Calculated properties

## Σ11 (113)[1-10] symmetric tilt grain boundary in CsCl-type RuAl
PBEsol results
remark: not checked against measurements
work of separation: 4.14 J m⁻²

## freestanding ZrO2 membrane with (101) faces and 8 cation layers, derived from the polar oIII polymorph (Pca2_1), polar axis c, with 1 × (3 O replaced by 2 N) on each face per 37 Å² cell, faces named by its polarization as cut
r²SCAN+rVV10 results
remark: not checked against measurements; the film left that phase as it relaxed, and what it became depends on the search
cation layer 1–2 spacing change vs. bulk (layer 1 at the positive polar face): -25.6 %
cation layer 2–3 spacing change vs. bulk (layer 1 at the positive polar face): 14.7 %
cation layer 3–4 spacing change vs. bulk (layer 1 at the positive polar face): -11.4 %
cation layer 4–5 spacing change vs. bulk (layer 1 at the positive polar face): 11.4 %
cation layer 5–6 spacing change vs. bulk (layer 1 at the positive polar face): -10.6 %
cation layer 6–7 spacing change vs. bulk (layer 1 at the positive polar face): 14.1 %

## (101) surface of α-cristobalite SiO2 with a single-silanol density of 4.9 nm⁻², C atom (in C7H13N2Zr; bonded to H, 2 C and Zr; one of 5 alike) of the adsorbed product of the step O-Zr(C5H5)(NMe2)2* + NH3 → O-Zr(C5H5)(NH2)(NMe2)* + HNMe2 (earlier: ZrCp(NMe2)3 binds at O-H and loses NMe2 as HNMe2), 0.61 nm⁻² coverage
HSE06 ΔSCF on r²SCAN+rVV10 geometries results
remark: not checked against measurements; the product may have lower forms
core-level C 1s binding-energy shift (relative to C bonded to H, 2 C and Zr in gaseous ZrCp(NMe2)3): 0.39 eV

## gas-phase dissociation Ir(CO)(CNMe) → Ir(CO) + CNMe, CNMe: methyl isocyanide
CCSD(T)//ωB97X-D3(BJ) results
remark: not checked against measurements
dissociation energy at 0 K: 2.28 eV

## hexagonal GaN (#186), B4 structure, tensile axis ∥ [2-1-10], uniaxial stress state
RPBE results
remark: not checked against measurements
ε_eng at peak tensile stress: 27.5 %

## amorphous In-Ga-Zn oxide (In:Ga:Zn = 2:1:2), In atom (bonded to 7 O at 2.13 to 2.40 Å), defect-free, quenched sample 1
LAK on r²SCAN geometries results
remark: such values missed their lab check, which had only other elements; a learned potential made the glass
C_Q(¹¹⁵In): -196 MHz

## gaseous SiH3(tBu), name: (tert-butyl)silane
PBE0-D3(BJ)//ωB97X-D3(BJ) results
remark: not checked against measurements
IE_v: 9.75 eV
adiabatic ionization energy (AIE): 8.79 eV

## interstitial oxygen in amorphous Ga2O3, site that forms a peroxide in charge state 0, with O–Ga bond lengths of 1.86 and 2.16 Å for one O and 1.90 and 2.16 Å for the other, EF at the CBM, referenced to ½O2
DD-PBE0 results
remark: a learned potential made the glass; not checked against measurements, and a related check on crystals missed; one site in one model
E_f (q = 0): 0.77 eV
E_f (q = -2): -2.84 eV

## Si(100)-(2×1):Cl with Cl–Si–Si–Cl dimers, N atom (bonded to 2 H and C, and to Si of the surface; donating an H bond to Cl) of intact adsorbed BuNH2, 0.85 nm⁻² coverage
r²SCAN ΔSCF on r²SCAN+rVV10 geometries results
N 1s core-level binding energy (CLBE, from the surface's pre-adsorption vacuum level, aligned to one measured peak): 406.21 eV

## BN on Ru(0001)
rev-vdW-DF2 results
shortest interfacial B–Ru bond, adsorbate B to surface Ru: 2.09 angstrom
shortest interfacial N–Ru bond, adsorbate N to surface Ru: 2.13 angstrom
length of the B–N bond in the adsorbed state: 1.40 angstrom

## amorphous Si3N4 surface with 4.3 NH2 nm⁻² and 4.3 NH nm⁻², W(CO)6 adsorbed, A = 1.16 nm² per cell
ωB97M-V//r²SCAN+rVV10 results
remark: not checked against measurements; one patch of a glass that a learned potential made; the slab has a lower form
adsorption energy of the intact molecule, negative when bound: -0.63 eV

## gas-phase reaction CHI3 → CHI2 + I
r²SCAN-D4//PBE0-D3(BJ) results
ΔH_diss(298 K) of the bond: 164.0 kJ/mol

## low-density a-InGaZnO4 model with ρ = 5.24 g·cm⁻³, O atom (of a hydroxyl; neighbours Zn at 2.03 Å (which has 4 O), Zn at 2.11 Å (4 O), Zn at 2.12 Å (4 O); H at 0.971 Å; 0.97 Å from the defect) at interstitial H (charge +1; as a hydroxyl; nearest metals Zn at 2.5 Å, Zn at 2.6 Å, Zn at 2.6 Å, In at 2.7 Å and In at 3.2 Å)
HSE06 on r²SCAN geometries results
remark: such values missed their lab check; a learned potential made the glass; includes a lasting rearrangement of the glass
¹⁷O quadrupolar coupling constant C_Q: -6.05 MHz
ηQ: 0.60

## anatase-type TiO2 containing 1 oxygen vacancy and 2 Ti-site La for every 12 formula units, lowest-energy config. found, stress σ = 0
HSE06 on r²SCAN+rVV10 geometries results
remark: the same calculation in r2SCAN+rVV10 missed its lab check; the rutile cell is probably only metastable; the rutile cell is partly reconstructed; the rutile cell can't hold a distortion that may lower it; the anatase cell is partly reconstructed; these methods wrongly put other TiO2 phases below rutile
relative phase energy E − E(rutile): -112.4 meV per formula unit

## perovskite SrTiO3 with 1 Ti replaced by Hf in a supercell of 4 formula units, (111) film, 0% epitaxial strain, P1 phase, pseudocubic setting a ≤ b ≤ c
LDA results
remark: not checked against measurements; for one orientation of the dopants
unit-cell dimension a: 3.887 angstrom
lattice parameter b: 3.893 angstrom
unit-cell dimension c: 3.933 angstrom
V per formula unit: 59.51 Å3
mean metal–anion–metal bridging angle between octahedra: 166.2 degrees
max(abs(α − 90°), abs(β − 90°), abs(γ − 90°)): 0.4 degrees

## HfO2 (Pca21), Lu on Hf's site, in its lowest form at each charge
HSE06 results
remark: not checked against measurements
change in defect formation energy at -1.5% volumetric strain under hydrostatic deformation, charge state -1, Fermi level at the VBM: 118 meV
change in defect formation energy at +1.5% volumetric strain under hydrostatic deformation, charge state -1, Fermi level at the VBM: -109 meV
ΔE_form (-2% biaxial strain, (001) plane, q = -1, EF at VBM): 177 meV
ΔE_form (+2% biaxial strain, (001) plane, q = -1, EF at VBM): -169 meV
formation energy change ΔE_form at the VBM for defect charge -1 (uniaxial stress ∥ [100], -1% strain): 7 meV
formation energy change ΔE_form at the VBM for defect charge -1 (uniaxial stress ∥ [100], +1% strain): -5 meV

## amorphous In-Zn oxide (In:Zn = 1:5), Zn atom (bonded to 4 O; 3.11 Å from the defect) at interstitial H (charge +1; as a hydroxyl; nearest metals Zn at 2.4 Å, In at 2.8 Å, Zn at 2.8 Å, Zn at 2.8 Å and In at 2.9 Å)
r2SCAN results
remark: not checked against measurements; a learned potential made the glass; includes a lasting rearrangement of the glass; without the cell's charged background, about 0.2 eV higher per unit of positive charge; with the core hole its sign may differ
initial-state Zn 1s core-level binding energy shift relative to the Zn average in the defect-free film: -0.17 eV
initial-state contribution to the Zn 1s binding energy shift, referenced to the same atom with no defect present: -0.04 eV

## solid C14H36N8Si (SMILES CN(C)C(=N[Si](N=C(N(C)C)N(C)C)(N(C)C)N(C)C)N(C)C), molecular crystal, space group P21/c, 4 formula units per primitive cell, hypothetical packing copied from the Ge analogue
PBE0-D4//rev-vdW-DF2 results
remark: the same calculation in rev-vdW-DF2 missed its lab check on differences between like compounds
sublimation energy excluding zero-point and thermal contributions: 108.2 kJ/mol
ΔH_subl at 298 K (est., static energy less 2RT): 103.2 kJ/mol
D4 dispersion correction to the static sublimation energy: 124.9 kJ/mol

## wurtzite AlN (#186), pair made of a nitrogen vacancy defect and oxygen on the nitrogen site (VN–ON), charge -1, spin 1/2, about Cs symmetry, nucleus: Al with 2 N at 2.01 to 2.02 Å and 1 Al at 2.61 Å, with the most spin
PBEsol on HSE06 geometries results
quadrupole coupling constant CQ(²⁷Al): -5.42 MHz
atomic spin population (Voronoi partitioning): 0.210 electrons

## SiHBr3_ad → SiBr3_ad + H_ad on TiSi2(021) (C49 phase, Si termination, axes b > c > a)
rev-vdW-DF2 results
breaking Si-H bond distance at the TS: 1.56 angstrom
transition-state imaginary-mode wavenumber with immobile slab atoms, sign dropped: 125 cm⁻¹
total net Bader charge of the adsorbed species in the TS geometry: -0.19 e
zero-point energy correction to the forward activation energy: -0.05 eV

## gaseous NbCl5(OMe2)
PBE0-D3(BJ) results
shortest centre–ligand Nb–Cl bond length: 2.250 angstrom
r_max(Nb–Cl), central atom to ligand: 2.322 angstrom
Nb-L bond length (L bound through O): 2.317 angstrom
partial charge on the central Nb from IAO population analysis: 1.32 e
Q_Bader of the central Nb: 2.52 e

## bare (110) face of molybdenum, reaction SiH3(NiPr2) → SiH3* + NiPr2* (SiH3(NiPr2) = (diisopropylamino)silane) at a full inhibitor layer of butanethiol (bound by BuSH → C4H9S* + ½ H2; 5.9 per nm²), less one molecule per cell,, 1.54 nm² surface unit cell, gas-phase pressure of 10 Pa
transition-state theory on r²SCAN+rVV10 results
remark: not checked against measurements; from a constrained structure, not a true saddle; the final products' energy is unknown; the inhibitors move aside, over an unknown barrier; with estimated vibrations
log10(r_net / s⁻¹) per site at 150 °C, competing reactions neglected: -28.8
log10(r_net / s⁻¹) per site at 250 °C, competing reactions neglected: -23.7
log10(r_net / s⁻¹) per site at 350 °C, competing reactions neglected: -20.1

## an SnS-type monolayer of SnTe, at +4% biaxial strain, uniform polarization reversal at fixed lattice
HSE06 on r²SCAN+rVV10 geometries results
remark: not checked against measurements; not at this method's own saddle
switching barrier Eb: 36.31 meV per 4-atom cell

## aqueous cleavage of the Si-O bond of Si(CH(CH3)2)(OH)2-OSiH3 (a cluster model of a low-k film or a silane's monolayer) by HF with H3O⁺, 3 additional explicit water molecules, 1 M preassociated etchant, associative pathway
ωB97M-V/C-PCM//B3LYP-D4 results
remark: this method missed its lab check; in ωB97M-V/SMD it lies below a neighboring minimum, so is no barrier from that side
G(TS4) − G(separated reactants) for Si-O cleavage at 25 °C: 36.9 kJ/mol

## gaseous Fe(CO)3
ωB97M-V//PBE0-D3(BJ) results
spin multiplicity of the ground state: 3

## Cu in place of one Ni atom in the top plane of the ferromagnetic Ni(100) surface
RPBE on rescaled rev-vdW-DF2 geometries results
remark: the same calculation in rev-vdW-DF2 missed its lab check on pure metals
substitution energy ΔE_sub (Cu source: solid Cu, Ni sink: bulk ferromagnetic Ni): -0.17 eV
energy of segregation from the corresponding site 5.2 Å deep to this site (negative if favorable): -0.32 eV

## H solute atom at the [001] symmetric tilt Σ5 (210) grain boundary in face-centred cubic Rh, solute concentration at the boundary of 1 atom/0.81 nm²
PBEsol results
remark: the same calculation in r2SCAN missed its lab check
segregation energy at the most stable site, relative to an interstitial site in bulk Rh (negative = favorable segregation): -0.47 eV

## amorphous SiO2 layer between (0001)-oriented ruthenium electrodes with an additional 1.1 oxygen atoms per square nanometre, Si atom (bonded to 3 O at 1.65 to 1.73 Å and 1 Ru at 2.34 Å; 2.1 Å into the amorphous SiO2 from the electrode's outer plane) in a stack
LAK ΔSCF on r²SCAN geometries results
remark: atoms' shifts narrowly missed their lab check; one small model of the interface; the oxide's binding energies are probably too high
Si 2p CEBE (zero at EF, scale calibrated to one measured line): 101.99 eV

## 4H-CSi, pair made of chlorine on the carbon site and antisite carbon on the silicon sublattice (ClC–CSi), 4H polytype, charge +1, on the C site with 4 Si at 1.88 to 1.90 Å and the Si site with 4 C at 1.88 to 1.89 Å, atom: Cl with 3 Si at 2.24 Å and 1 C at 2.65 Å, part of the defect
HSE06 ΔSCF on r²SCAN geometries results
remark: such values missed their lab check, which had only other elements
Cl 2p binding energy minus that of chlorine substituting for carbon in charge state +3: -1.30 eV

## initially bare rutile TiO2(110) surface at HBr coverage of 5.2 nm⁻², reaction HBr(g) → HBr(surface, split or whole), surface area of 1.15 nm² per cell
rev-vdW-DF2//r²SCAN+rVV10 results
remark: not checked against measurements; sensitive to the slab's thickness
mean energy of reaction for building up this coverage from zero: -0.87 eV
mean ΔE_rxn from 3.5 nm⁻² up to this coverage: -0.31 eV

## unsupported ultrathin film of alpha-phase Al2O3 (corundum, R-3c) consisting of 10 cation layers parallel to (11-20), bare slab, Miller indices for a 4.8 × 4.8 × 13.0 Å cell
r²SCAN+rVV10 results
remark: not checked against measurements
cation interlayer distance d_1,2, counted from the surface and averaged over the two sides of the slab: 2.357 angstrom
cation interlayer distance d_2,3, counted from the surface and averaged over the two sides of the slab: 2.379 angstrom
cation interlayer distance d_3,4, counted from the surface and averaged over the two sides of the slab: 2.373 angstrom
cation interlayer distance d_4,5, counted from the surface and averaged over the two sides of the slab: 2.372 angstrom
cation interlayer distance d_5,6, counted from the surface and averaged over the two sides of the slab: 2.372 angstrom

## F⁻ coordination to aqueous [CeF(H2O)7]²⁺ forming [CeF2(H2O)6]⁺ and releasing H2O
ωB97M-V/SMD//B3LYP-D4 with 12 explicit outer waters results
remark: this method missed its lab check; the method's mean absolute error on like measurements is 1.8 log units; a structure keeps a stray imaginary mode
log10 of the complex formation constant at 25 °C: 5.4
standard reaction Gibbs energy at 25 °C: -30.8 kJ/mol